Calculated properties

HSE06 run on hexagonal La2O3 in P-3m1, under +1.5% of biaxial strain in the (0001) plane finished: calculated widest DOS gap near the Fermi level E_F = 5.164 eV, calculated energy gap between occupied and unoccupied states = 5.164 eV; vs lab value: unstrained La2O3 (P-3m1): band gap = 5.7 eV